{"compound": "BaSrRh2O6", "space_group": "P3m1", "system": "biaxially strained by +2.4% in the (0001) plane", "method": "PBEsol", "volume per atom [Å³ per atom]": 14.4}
{"compound": "Al8P5As3", "space_group": "Amm2", "system": "Amm2 ordered phase, 54% dissimilar pairs", "method": "r2SCAN", "volume per atom [Å³ per atom]": 21.4}
{"compound": "LaIr2Ga2", "space_group": "P4/nmm", "method": "r2SCAN+rVV10", "volume per atom [Å³ per atom]": 18.7}
{"compound": "CaZn2Si2", "space_group": "I4/mmm", "method": "PBEsol", "volume per atom [Å³ per atom]": 17.6}
{"compound": "AlBiSe", "space_group": "P21/m", "method": "rev-vdW-DF2", "volume per atom [Å³ per atom]": 29.8}
{"compound": "Ru4Si3Ge", "space_group": "R3", "system": "+1.2% uniaxial strain along [1-100]", "method": "PBEsol", "volume per atom [Å³ per atom]": 13.3}
{"compound": "BaSr2Ti3O9", "space_group": "P4/mmm", "system": "+2% biaxial strain in the (100) plane", "method": "MACE-MPA-0 (machine-learned potential)", "volume per atom [Å³ per atom]": 12.9}
{"compound": "Ta3WB3", "space_group": "R3m", "method": "r2SCAN", "volume per atom [Å³ per atom]": 12.9}